Calculated properties

At the r²SCAN level, Ge₅Si₇ (P3m1) shows a frequency of the lowest Γ-point optical mode (negative values denote imaginary frequencies) of 52.44 1/cm, a directionally averaged lattice thermal conductivity κL at 300 K of 55.20 W/(m·K), a lattice thermal conductivity κ⊥ (normal to c) at 300 K of 66.68 W/(m·K) and a mean κ_lat of the monoisotopic crystal at T = 300 K of 65.09 W/(m·K).
At the PET-OMAD-S (machine-learned potential) level, LaTaO₄ (lanthanum tantalate) (P2/c) shows a G_VRH of 52.02 GPa, a polycrystalline Young's modulus (Hill) of 134.8 GPa, an isotropic Poisson ratio (VRH) of 0.295, a longitudinal wave speed cL in a polycrystal of 4.880 km/s, a shear sound speed (polycrystalline) of 2.630 km/s and a θD^el of 361.6 K.
According to r²SCAN, Zr₂N₂Te (P6₃/mmc) (P = 10 GPa) (remark: without LO-TO splitting) has a highest-frequency Γ mode without LO–TO splitting of 627 1/cm.
At the EAM (force field) level, Co₄NiTi (F-43m) shows a frequency of the lowest Γ-point optical mode (negative values denote imaginary frequencies) of -43.92 1/cm.
According to r²SCAN, CdAgKSeS (P-1) has a directionally averaged hole effective mass (harmonic mean) of 0.953 m_0 and a max. Γ phonon freq. (computed cell) of 337.1 1/cm.
According to BEEF-vdW, Ta4Cr3 (P6/mmm) has a cell volume per atom of 15.6 Å^3/atom.
At the PBEsol+SOC level, Cu₈Ni₂IrCo (I4/mmm) shows a magnetization M of 0.19 μB per atom.
At the HSE03 level, Ag₃CuTi₂ (P-6m2) (-0.75% (11-20) biaxial strain) shows a cell volume per atom of 16.1 Å^3/atom.